Formula	Symmetry	Functional	Atomic volume [Å^3/atom]
Ga₃O₄	R3̄m	DFT (r2SCAN)	11.9
B₁₈Bi₄S₁₇Se	P3̄m1	r2SCAN+rVV10	17.3
Ba₆S₁₄Zn₆Zr	I4/mcm	HSEsol	23.8
Ag₂O₄SnSr	I4/mmm	DFT (r2SCAN)	14.3
NbNi₃P₃	P6₃/mmc	r2SCAN+rVV10	13.0
Al2IrO6	P-31c	DFT (r2SCAN)	9.4
NiNbO4	C2/m	DFT (r2SCAN)	12.0
O₅ScYZr	P1̄	DFT (r2SCAN)	12.7